compound  symmetry  system  theory  remark  result  lab value
AlN  P63mc, no. 186  -  r²SCAN  -  calculated E_g 2.06 eV  AlN (2H wurtzite, P63mc): band gap = 6.3 eV (direct)
Cs4Te3O9(11-1) surface  C2, no. 5  -  r²SCAN  perhaps lowered by a distortion  surface energy 0.17 J/m^2  -
GeW2S6  P-3m1, no. 164  -  r2SCAN+rVV10  -  average volume per atom 18.6 Å3/atom  -
BiIrSe3  Pnma, no. 62  temperature: 600, bands: hse06, carriers: electrons, doping: 19  phonons at Γ and the response to a field (r2SCAN+rVV10)  -  static relative permittivity supplied to AMSET 31.5; effective polar optical phonon energy ħω_po 12 meV  -
Sr6V5MoO18  P-3m1, no. 164  -  r²SCAN  -  calculated density 5.57 g/cm^3; energy relative to competing phases 2 meV per atom; cohesive energy of the solid 6.01 eV per atom; DOS at E_F 0.21 per eV per atom  -
ZrB12  Fm-3m, no. 225  spin-orbit: if heavy  isotropic Eliashberg theory in r2SCAN  -  r2SCAN-based isotropic Migdal–Eliashberg critical temperature corrected for spin-orbit interaction where applicable 5.2 K  -
Ge2WO6  P42/mnm  -  r2SCAN+U  -  calculated density 7.76 g/cm^3; energy relative to competing phases 31 meV per atom  -
TlBiW2O8  C2/c  -  r2SCAN+rVV10  -  bulk modulus B_0 103 GPa  -
SmAl2C2  P63/mmc, no. 194  -  r²SCAN  -  bulk modulus B_0 151 GPa  -
Sr6La2Al4O15  Cmc21, no. 36  -  r²SCAN  -  calculated density 5.01 g/cm^3; energy relative to competing phases 32 meV per atom; cohesive energy of the solid 6.09 eV per atom  -
NaLiMg2Al(PO4)3  Iba2, no. 45  -  r²SCAN  -  calculated E_g 5.96 eV  -
MgHfTaN3  P-6m2, no. 187  -  r²SCAN  -  calculated density 10.85 g/cm^3; energy relative to competing phases 95 meV per atom; cohesive energy of the solid 6.56 eV per atom; DOS at E_F 0.17 per eV per atom  -
ScHfC2(10-14) surface  R-3m, no. 166  -  r²SCAN  -  surface energy 1.68 J/m^2  -
AsS2  P-3m1  -  rev-vdW-DF2  -  ΔH_f -0.01 eV per atom  -
ZnAlGe5P3  Imm2, no. 44  -  r²SCAN  -  bulk modulus B_0 78 GPa  -
BiScO4(100) surface  P2/c, no. 13  -  r²SCAN  -  surface energy 1.08 J/m^2  -
YNb3O6  P-62m  -  HSE  -  calculated E_g 1.94 eV  -
Hf2CPo(0001) surface  P63/mmc, no. 194  -  GGA-PBEsol  -  electron work function 4.34 eV  -
Y3GaTe6  Cmc21  -  r²SCAN  -  calculated density 5.59 g/cm^3; energy relative to competing phases 58 meV per atom; cohesive energy of the solid 4.20 eV per atom  -
SrSmNiO4(101) surface  I4mm, no. 107  -  r²SCAN  -  surface energy 1.27 J/m^2  -
Ni2InO4(311) surface  Fd-3m, no. 227  -  r²SCAN  -  surface energy 1.17 J/m^2  -
SrYNiH5  P21/m  -  r²SCAN  -  G 39 GPa; E-modulus 97 GPa  -
marcasite-type RuTe2  -  temperature: 600, bands: hse06, carriers: electrons, doping: 19  AMSET without the carriers' screening of phonons (r2SCAN's bands fitted to HSE06's, with spin-orbit coupling)  -  n-type carrier mobility at 600 K computed with AMSET 31 cm²/(V s); second-best-axis μ_n at 600 K computed with AMSET 32 cm²/(V s); Fröhlich scattering fraction for electrons in the impurity-free crystal at 600 K 88 %; 1/τ_POP (electrons, pure crystal, 600 K) 57.1 per ps; electron mobility at n = 10¹⁹ cm⁻³ and 600 K (AMSET) 26 cm²/(V s); AMSET n-type conductivity at 600 K for n = 10¹⁹ cm⁻³ 42 S/cm  -
Mo4TcSiB2  Fmm2, no. 42  -  isotropic Eliashberg theory in r2SCAN  -  superconducting transition temperature from isotropic Eliashberg theory 12.3 K  -